Crystal  Space group  System  Theory  Remark  Surface energy [J/m2]
AgAuPdSn  F-43m  (110) face, 4.6 Å film  PET-OMat-S (machine-learned potential)  doubtful: the cells may differ in a second way, such as a distortion that only some of them made, so their differences needn't come from the stated change  0.6